formula & space group & system & theory & remark & result \\
\hline
La2InO2 & I4/mmm & -0.8% biaxial strain in the (001) plane & DFT (PBEsol) & doubtful: the average over energy may be far from the value at the Fermi level itself, and can even change the other way & density of states within about 0.2 eV of the Fermi energy 0.981 states/eV per atom \\
Rb2NbO3F & I4mm & - & SevenNet-0 (machine-learned potential) & - & atomic volume 17 Å³ per atom \\
ScRu2As2 & I4/mmm & - & PET-MAD-S 1.6 (machine-learned potential) & - & modulus of rigidity (Hill average) 52.60 GPa; modulus of elasticity (Hill average) 140.7 GPa; elastic stiffness coefficient c$_{11}$ 227.1 GPa; elastic stiffness coefficient c$_{12}$ 106.0 GPa; elastic stiffness coefficient c$_{13}$ 99.38 GPa; elastic stiffness coefficient c$_{33}$ 233.5 GPa \\
C$_{40}$H$_{24}$S$_2$ & P$\bar{1}$, no. 2 & at 1 GPa & r2SCAN+D3(BJ) & - & average electron effective mass 0.71 mₑ \\
Ru$_6$Al$_4$SiGe & C2/m, no. 12 & +1% [100] uniaxial strain, lateral dimensions fixed & DFT (r2SCAN) & - & R at 589 nm 25.80 %; optical constant n at 589 nm 2.427; k (589 nm) 1.157; optical constant n at 193 nm 2.667; k (193 nm) 1.209 \\
Au6InSn & Cmmm & - & PET-OMat-S (machine-learned potential) & - & lowest optical phonon frequency at Γ (imaginary shown as negative) 39.91 cm-1 \\
CrCo$_8$ & I4/mmm, no. 139 & - & HLE17 & - & magnetic moment 1.9 μB/atom \\
TiCo$_6$Ge$_5$ & Cmmm, no. 65 & - & DFT (PBEsol) & - & density of states within about 0.4 eV of the Fermi energy 0.770 states/eV per atom; spin polarization ratio near the Fermi energy -28.23 %; highest spin magnetic moment among all atomic sites 0.683 μ_B \\